SiO$_{2}$ (amorphous, ordinary density, from bond switching), one N2 molecule; r2SCAN+rVV10 (remark: this method missed its lab check on average over such films; the glass is a bond-switching model; in some cells the top is approximate, as no saddle converged); energy barrier for permeation from the gas phase to the highest saddle point on the most favourable path through the glass, median across 5 simulation cells: 0.72 eV; ZPE-corrected permeation barrier (highest point on the lowest-barrier path through the glass, relative to the free gas, median of 5 cells): 0.78 eV; 5-cell median of the bottleneck energy on the easiest diffusion path through the glass, relative to the most stable site: 0.99 eV; ZPE-corrected diffusion barrier (highest point on the lowest-barrier path through the glass, relative to the most stable site, median of 5 cells): 1.01 eV